Calculations on an In atom occupying an Au lattice site in L10 CuAu [#123] (1 in every 16 substituted) with r2SCAN meta-GGA yield a N(E) within ~0.4 eV of EF of 0.284 states/eV per atom.
Calculations on NbHf2C3 [#164] with r2SCAN+rVV10 yield a N(E) within ~0.4 eV of EF of 0.234 states/eV per atom.
Calculations on an Ag atom occupying a Mg lattice site in Sn2Mg2Ca2Ba [#166] (1 in every 8 substituted) with GGA-PBEsol yield a N(E) within ~0.4 eV of EF of 0.252 states/eV per atom.
With r2SCAN+SOC, we obtain for Pd5Se8 [I-4m2] a N(E) within ~0.4 eV of EF of 0.411 states/eV per atom.
With GGA-PBEsol, we obtain for neutral Pd on the Pt site (site 1 of 2) in AuPdPt2Ba6 [#146] (30-atom host supercell) a N(E) within ~0.4 eV of EF of 0.596 states/eV per atom.
Calculations on ScHf3Ge4Sb4 [#107] with r2SCAN meta-GGA (remark: doubtful) yield a N(E) within ~0.4 eV of EF of 0.373 states/eV per atom.
With GGA-PBEsol, we obtain for a neutral missing Nb atom (site 1 of 2) in TiNb2Ta4C7 [#8] (42-atom host supercell) a N(E) within ~0.4 eV of EF of 0.292 states/eV per atom.
Calculations on Sn substituting for Zn (next to 4 Mg and 8 Pt) in MgPt4Zn3 [I4/mmm] (1 in 15) with MS-B86bl (remark: doubtful) yield a N(E) within ~0.4 eV of EF of 0.234 states/eV per atom.
With DFT-LDA, we obtain for Ni2PtCoSiGe [#44] a N(E) within ~0.4 eV of EF of 0.740 states/eV per atom.
Calculations on neutral interstitial S in SnMgS2 [#47] (24-atom host supercell) with LAK yield a N(E) within ~0.4 eV of EF of 0.006 states/eV per atom.
Calculations on Cr23C6 [#225] with TM yield a N(E) within ~0.4 eV of EF of 0.837 states/eV per atom.
Calculations on a B atom occupying a P lattice site (3-fold site) in Cu4Ba3P4 [#164] (1 in every 12 substituted) with GGA-PBEsol yield a N(E) within ~0.4 eV of EF of 0.514 states/eV per atom.
With GGA-PBEsol, we obtain for MnVHfSi2 [#12] a N(E) within ~0.4 eV of EF of 0.820 states/eV per atom, a spin polarization P close to the Fermi level of 1.00 %, an arithmetic mean of the Voigt and Reuss shear moduli of 80.59 GPa, a polycrystalline Young's modulus (Hill) of 209.6 GPa, a maximum zone-centre vibrational frequency of the computational cell of 497.2 1/cm and a max. atomic spin moment ms of 0.058 μ_B.
With GGA-PBEsol, we obtain for a neutral Mo-on-Ni antisite in MoFeRhNi [I-4m2] (36-atom cell) a N(E) within ~0.4 eV of EF of 0.913 states/eV per atom, a spin polarization P close to the Fermi level of -12.03 %, a total spin magnetic moment of the cell of 18.15 μ_B and a max. atomic spin moment ms of 2.126 μ_B.
With r2SCAN meta-GGA, we obtain for an Al atom occupying a Cr lattice site in VMoCr2N4 [#187] (25% Al-doped) a N(E) within ~0.4 eV of EF of 0.405 states/eV per atom.
Calculations on Na substituting for Nb (5-fold site) in gamma-Nb4N3 [I4/mmm] (1 in 20) with GGA-PBEsol yield a N(E) within ~0.4 eV of EF of 0.420 states/eV per atom.